DFT results

Crystal	Space group	Case	Functional	Bulk modulus [GPa]
ZrNiSi4	No. 166	-	PET-OMAD-S (machine-learned potential)	132
CuAgAl2O4	P-6m2	1 + 1 superlattice	DFT-PBEsol	176
Sc2AuIn	P4/mmm	-	DFT (LDA)	102
LaCu4Ga	No. 65	-	PET-OMAD-S (machine-learned potential)	96
GaAl2P2Sb	I-4m2	-	DFT-PBEsol	72
CsHBrI	No. 6	-	DFT-PBEsol	8
AuPbBi	F-43m	-	DFT-HSE06	63
Ca3Mg3Ag5Au	No. 8	-	DFT-PBEsol	34
Ba2CrSbSO5	No. 107	-	SevenNet-0 (machine-learned potential)	114
LiCu3TiTe4	No. 215	-	DFT-PBEsol	44
Ta2V2Si4Sb3P	I4mm	-	DFT-PBEsol	152
TaPtZn2	No. 99	-	DFT-PBEsol	166